| Compound | Space group | Case | Method | VBM depth below vacuum [eV] | lab value |
|---|---|---|---|---|---|
| rock-salt KBr (001) | - | 16.4-Å-thick slab | HSE | 6.80 | KBr (Fm-3m): ionisation energy 8.37 eV (photoelectric threshold) |
| Nb2Mg2O7 (010) | C2/m | 4.4-Å-thick slab | N12-SX | 7.58 | - |
| In5NP4 (11-20) | R3m | 8.1-Å-thick slab | HSE | 5.71 | - |
| AlRuLa2O6 (11-20) | R-3 | 11.1-Å-thick slab | HSE | 5.20 | - |
| AlGa2N2P (100) | Imm2 | 6.8-Å-thick slab | GAM | 5.42 | - |
| PtCs2H4 (100) | P42/mnm | 6.1-Å-thick slab | HSE12s | 4.87 | - |
| arsenopyrite-type FeAsTe (010) | - | 9.1-Å-thick slab | N12-SX | 5.32 | - |
| NiF3 (11-20) | R-3 | 9.6-Å-thick slab | HISS | 11.17 | - |
| GeP | - | 2D sheet | HSE | 6.25 | - |
| Ra2Sn | Fm-3m | (111) surface, 4.9 Å film | SCAN+rVV10 | 2.29 | - |
| BiMgBaH (100) | P4/nmm | 9.4-Å-thick slab | r²SCAN | 3.42 | - |
| Al3In2P2As3 (100) | Imm2 | 6.1-Å-thick slab | GGA-PBEsol | 5.09 | - |